PBEsol on HSE06 geometries run on low quartz (SiO2), N_O-Cu_i, charge +1, spin 1/2, about C1 symmetry, nucleus: O with 2 Si at 1.67 to 1.68 Å and 1 Cu at 1.93 Å, 1.93 Å from the atom with the most spin finished: ¹⁷O isotropic hyperfine coupling constant = -9.11 MHz, ¹⁷O anisotropic HFCC A_aniso (A∥ = A_iso + 2A_aniso) = -3.96 MHz, ¹⁷O quadrupolar coupling constant CQ = 4.95 MHz, net spin within the atom's Voronoi cell = 0.020 electrons
PBEsol on HSE06 geometries run on m-HfO2, Ti_Hf, charge -1, spin 1/2, about C1 symmetry, nucleus: O with 2 Hf at 2.00 to 2.09 Å and 1 Ti at 2.05 Å, 2.05 Å from the atom with the most spin finished: ¹⁷O isotropic hyperfine coupling constant = 5.46 MHz, ¹⁷O anisotropic HFCC A_aniso (A∥ = A_iso + 2A_aniso) = -1.90 MHz, ¹⁷O quadrupolar coupling constant CQ = 0.78 MHz, net spin within the atom's Voronoi cell = 0.018 electrons